Calculated properties

tantalum nitride (P-6m2), free-standing (0001) nanofilm (thickness 0.72 nm), 5 atomic layers, Ta-terminated on both sides, T = 300 K, transport along [11-20]; PBEsol on rescaled r2SCAN geometries (remark: not checked against measurements; functionals differ widely on its moments); ballistic conductance per width: 8.23 G₀/nm; ballistic conductance per cross-sectional area: 0.888 ×10¹⁵ S/m²; ratio to the bulk's ballistic conductance per area: 19.1; ratio to the bulk's conductivity (at the same constant relaxation time): 18.0
Al1 Mo3 (Pm-3n), free-standing (111) nanofilm (thickness 0.46 nm), 7 atomic layers, Al-terminated on both sides, T = 300 K, transport along [1-21]; RPBE on rescaled r2SCAN geometries (remark: not checked against measurements); ballistic conductance per width: 2.47 G₀/nm; ballistic conductance per cross-sectional area: 0.408 ×10¹⁵ S/m²; ratio to the bulk's ballistic conductance per area: 0.800; ratio to the bulk's conductivity (at the same constant relaxation time): 0.309
Mo (Im-3m), free-standing 1.82 nm thick (111) film, 20 atomic layers, 300 K, current along [1-21]; PBEsol on rescaled r2SCAN geometries (remark: not checked against measurements); ballistic conductance per width: 9.66 G₀/nm; ballistic conductance per cross-sectional area: 0.415 ×10¹⁵ S/m²; ratio to the bulk's ballistic conductance per area: 0.324; ratio to the bulk's conductivity (at the same constant relaxation time): 0.143
iridium (Fm-3m), free-standing (111) nanofilm (thickness 0.67 nm), slab of 3 atomic layers, ordered H adlayer (7.8 atoms/nm²) on the top surface, 300 K, transport along [10-1]; PBEsol on rescaled r2SCAN geometries (remark: not checked against measurements); ballistic conductance per width: 12.9 G₀/nm; ballistic conductance per cross-sectional area: 1.50 ×10¹⁵ S/m²; ratio to the bulk's ballistic conductance per area: 0.736; ratio to the bulk's conductivity (at the same constant relaxation time): 0.573; ratio to the clean film's ballistic conductance (along the same crystal direction): 0.705
copper (Fm-3m), free-standing (110) nanofilm (thickness 0.76 nm), slab of 6 atomic layers, ordered H adlayer (5.5 atoms/nm²) on the top surface, 300 K, transport along [1-10]; RPBE on rescaled r2SCAN geometries (remark: not checked against measurements); ballistic conductance per width (Fermi level shifted by -0.2 eV): 7.47 G₀/nm; ballistic conductance per width (Fermi level shifted by -0.1 eV): 7.16 G₀/nm; ballistic conductance per width (Fermi level shifted by +0.1 eV): 7.35 G₀/nm; ballistic conductance per width (Fermi level shifted by +0.2 eV): 7.42 G₀/nm
rhodium (Fm-3m), free-standing (110) nanofilm (thickness 0.27 nm), thickness 2 ML, temperature 300 K, current direction [001]; PBEsol on rescaled r2SCAN geometries (remark: not checked against measurements); ballistic conductance per width: 4.99 G₀/nm; ballistic conductance per cross-sectional area: 1.45 ×10¹⁵ S/m²; ratio to the bulk's ballistic conductance per area: 0.604; ratio to the bulk's conductivity (at the same constant relaxation time): 0.307
W (Im-3m), free-standing 1.19 nm thick (111) film, 13 atomic layers, 300 K, current along [10-1]; r²SCAN (remark: not checked against measurements); ballistic conductance per width (Fermi level shifted by -0.2 eV): 6.98 G₀/nm; ballistic conductance per width (Fermi level shifted by -0.1 eV): 6.76 G₀/nm; ballistic conductance per width (Fermi level shifted by +0.1 eV): 7.00 G₀/nm; ballistic conductance per width (Fermi level shifted by +0.2 eV): 6.02 G₀/nm
nickel monoaluminide (Pm-3m), free-standing (111) nanofilm (thickness 1.07 nm), 13-atomic-layer slab, Al termination on both surfaces, ordered O overlayer adsorbed on the upper one at a coverage of 7.1 atoms/nm², 300 K, current ∥ [1-21]; RPBE on rescaled r2SCAN geometries (remark: not checked against measurements); ballistic conductance per width (Fermi level shifted by -0.2 eV): 6.54 G₀/nm; ballistic conductance per width (Fermi level shifted by -0.1 eV): 7.22 G₀/nm; ballistic conductance per width (Fermi level shifted by +0.1 eV): 6.46 G₀/nm; ballistic conductance per width (Fermi level shifted by +0.2 eV): 6.80 G₀/nm
scandium trialuminide (Pm-3m), free-standing (100) nanofilm (thickness 0.61 nm), 3-atomic-layer slab, Al termination on both surfaces, ordered F overlayer adsorbed on the upper one at a coverage of 6 atoms/nm², 300 K, current ∥ [010]; PBEsol on rescaled r2SCAN geometries (remark: not checked against measurements); ballistic conductance per width: 5.34 G₀/nm; ballistic conductance per cross-sectional area: 0.677 ×10¹⁵ S/m²; ratio to the bulk's ballistic conductance per area: 1.16; ratio to the bulk's conductivity (at the same constant relaxation time): 0.840; ratio to the clean film's ballistic conductance (along the same crystal direction): 0.941
niobium phosphide (I41md), free-standing (112) nanofilm (thickness 0.44 nm), asymmetric slab of 4 atomic layers, Nb-terminated top surface, T = 300 K, transport along [11-1]; PBEsol on rescaled r2SCAN geometries (remark: not checked against measurements; very sensitive to the Fermi level); ballistic conductance per width (Fermi level shifted by -0.2 eV): 3.71 G₀/nm; ballistic conductance per width (Fermi level shifted by -0.1 eV): 1.56 G₀/nm; ballistic conductance per width (Fermi level shifted by +0.1 eV): 1.52 G₀/nm; ballistic conductance per width (Fermi level shifted by +0.2 eV): 2.77 G₀/nm
molybdenum phosphide (P-6m2), free-standing (10-10) nanofilm (thickness 1.68 nm), asymmetric slab of 12 atomic layers, P-terminated top surface, T = 300 K, transport along [0001]; RPBE on rescaled r2SCAN geometries (remark: not checked against measurements); ballistic conductance per width (Fermi level shifted by -0.2 eV): 12.1 G₀/nm; ballistic conductance per width (Fermi level shifted by -0.1 eV): 12.8 G₀/nm; ballistic conductance per width (Fermi level shifted by +0.1 eV): 11.1 G₀/nm; ballistic conductance per width (Fermi level shifted by +0.2 eV): 10.9 G₀/nm
ruthenium (P63/mmc), free-standing (11-20) nanofilm (thickness 1.22 nm), thickness 9 ML, temperature 300 K, current direction [0001]; RPBE on rescaled r2SCAN geometries (remark: not checked against measurements; functionals differ widely on its moments); ballistic conductance per width (Fermi level shifted by -0.2 eV): 18.3 G₀/nm; ballistic conductance per width (Fermi level shifted by -0.1 eV): 16.9 G₀/nm; ballistic conductance per width (Fermi level shifted by +0.1 eV): 18.5 G₀/nm; ballistic conductance per width (Fermi level shifted by +0.2 eV): 19.9 G₀/nm
copper dialuminide (I4/mcm), free-standing (110) nanofilm (thickness 0.57 nm), 5 atomic layers, Al termination on both faces, as-cut d_12 = 1.35 Å to the subsurface Al layer, ordered Cl overlayer on the top face, coverage 4.9 atoms nm⁻², T = 300 K, I ∥ [001]; RPBE on rescaled r2SCAN geometries (remark: not checked against measurements); ballistic conductance per width (Fermi level shifted by -0.2 eV): 3.15 G₀/nm; ballistic conductance per width (Fermi level shifted by -0.1 eV): 3.99 G₀/nm; ballistic conductance per width (Fermi level shifted by +0.1 eV): 4.91 G₀/nm; ballistic conductance per width (Fermi level shifted by +0.2 eV): 4.54 G₀/nm
tantalum (Im-3m), free-standing (110) nanofilm (thickness 1.17 nm), thickness 5 ML, temperature 300 K, current direction [001]; r²SCAN (remark: not checked against measurements); ballistic conductance per width: 23.3 G₀/nm; ballistic conductance per cross-sectional area: 1.54 ×10¹⁵ S/m²; ratio to the bulk's ballistic conductance per area: 0.877; ratio to the bulk's conductivity (at the same constant relaxation time): 0.793
aluminum (Fm-3m), free-standing (111) nanofilm (thickness 1.15 nm), slab of 5 atomic layers, ordered H adlayer (7.3 atoms/nm²) on the top surface, 300 K, transport along [1-21]; RPBE on rescaled r2SCAN geometries (remark: not checked against measurements); ballistic conductance per width (Fermi level shifted by -0.2 eV): 14.1 G₀/nm; ballistic conductance per width (Fermi level shifted by -0.1 eV): 14.5 G₀/nm; ballistic conductance per width (Fermi level shifted by +0.1 eV): 15.3 G₀/nm; ballistic conductance per width (Fermi level shifted by +0.2 eV): 15.2 G₀/nm
platinum (Fm-3m), free-standing (111) nanofilm (thickness 2.94 nm), thickness 13 ML, temperature 300 K, current direction [10-1]; PBEsol + non-self-consistent spin-orbit coupling (remark: not checked against measurements); ballistic conductance per width: 58.4 G₀/nm; ballistic conductance per cross-sectional area: 1.54 ×10¹⁵ S/m²; ratio to the bulk's ballistic conductance per area: 0.873; ratio to the bulk's conductivity (at the same constant relaxation time): 0.739
nickel monosilicide (Pnma), free-standing (010) nanofilm (thickness 1.84 nm), slab of 11 atomic layers, ordered O adlayer (3.5 atoms/nm²) on the top surface, 300 K, transport along [001]; PBEsol on rescaled r2SCAN geometries (remark: not checked against measurements); ballistic conductance per width: 8.09 G₀/nm; ballistic conductance per cross-sectional area: 0.342 ×10¹⁵ S/m²; ratio to the bulk's ballistic conductance per area: 0.670; ratio to the bulk's conductivity (at the same constant relaxation time): 0.375; ratio to the clean film's ballistic conductance (along the same crystal direction): 0.741
rhodium silicide (Pnma), free-standing (001) nanofilm (thickness 0.64 nm), 8 atomic planes, Si termination top and bottom, bulk-truncated d_12(Si–Rh) = 0.93 Å, 300 K, I ∥ [100]; PBEsol on rescaled r2SCAN geometries (remark: not checked against measurements); ballistic conductance per width: 2.68 G₀/nm; ballistic conductance per cross-sectional area: 0.327 ×10¹⁵ S/m²; ratio to the bulk's ballistic conductance per area: 2.74; ratio to the bulk's conductivity (at the same constant relaxation time): 4.41
IrAl (Pm-3m), free-standing 0.85 nm thick (110) film, 4 atomic layers, 300 K, current along [001]; RPBE on rescaled r2SCAN geometries (remark: not checked against measurements); ballistic conductance per width (Fermi level shifted by -0.2 eV): 10.9 G₀/nm; ballistic conductance per width (Fermi level shifted by -0.1 eV): 9.87 G₀/nm; ballistic conductance per width (Fermi level shifted by +0.1 eV): 8.43 G₀/nm; ballistic conductance per width (Fermi level shifted by +0.2 eV): 7.84 G₀/nm
CoSi2 (Fm-3m), free-standing 0.61 nm thick (111) film, 6 atomic layers, both faces Si-terminated and cut 0.77 Å above the next Co layer, with 8.2 N atoms/nm² adsorbed in an ordered layer on the top face, 300 K, current along [10-1]; RPBE on rescaled r2SCAN geometries (remark: not checked against measurements); ballistic conductance per width (Fermi level shifted by -0.2 eV): 5.77 G₀/nm; ballistic conductance per width (Fermi level shifted by -0.1 eV): 5.43 G₀/nm; ballistic conductance per width (Fermi level shifted by +0.1 eV): 4.59 G₀/nm; ballistic conductance per width (Fermi level shifted by +0.2 eV): 3.82 G₀/nm
molybdenum disilicide (I4/mmm), free-standing (001) nanofilm (thickness 1.17 nm), 9 atomic layers, Si termination top and bottom, bulk-truncated d_12(Si–Mo) = 1.29 Å, ordered F adatoms (9.7 nm⁻²) on the top face only, 300 K, I ∥ [110]; PBEsol on rescaled r2SCAN geometries (remark: not checked against measurements); ballistic conductance per width (Fermi level shifted by -0.2 eV): 5.84 G₀/nm; ballistic conductance per width (Fermi level shifted by -0.1 eV): 5.32 G₀/nm; ballistic conductance per width (Fermi level shifted by +0.1 eV): 6.23 G₀/nm; ballistic conductance per width (Fermi level shifted by +0.2 eV): 6.26 G₀/nm
RuAl (Pm-3m), free-standing 0.21 nm thick (110) film, 1 atomic layer, 300 K, current along [1-10]; r²SCAN (remark: not checked against measurements; magnetic here, unlike the bulk, perhaps spuriously); ballistic conductance per width (Fermi level shifted by -0.2 eV): 4.40 G₀/nm; ballistic conductance per width (Fermi level shifted by -0.1 eV): 4.40 G₀/nm; ballistic conductance per width (Fermi level shifted by +0.1 eV): 4.44 G₀/nm; ballistic conductance per width (Fermi level shifted by +0.2 eV): 4.43 G₀/nm
gold (Fm-3m), free-standing (111) nanofilm (thickness 1.43 nm), thickness 6 ML, temperature 300 K, current direction [1-21]; PBEsol on rescaled r2SCAN geometries (remark: not checked against measurements); ballistic conductance per width: 15.9 G₀/nm; ballistic conductance per cross-sectional area: 0.869 ×10¹⁵ S/m²; ratio to the bulk's ballistic conductance per area: 0.984; ratio to the bulk's conductivity (at the same constant relaxation time): 0.973
Os (P63/mmc), free-standing 1.19 nm thick (10-10) film, 10 atomic layers, both faces Os-terminated and cut 0.79 Å above the next layer, 300 K, current along [0001]; r²SCAN (remark: not checked against measurements; magnetic here, unlike the bulk, perhaps spuriously; functionals differ widely on its moments); ballistic conductance per width (Fermi level shifted by -0.2 eV): 16.9 G₀/nm; ballistic conductance per width (Fermi level shifted by -0.1 eV): 15.6 G₀/nm; ballistic conductance per width (Fermi level shifted by +0.1 eV): 15.2 G₀/nm; ballistic conductance per width (Fermi level shifted by +0.2 eV): 14.9 G₀/nm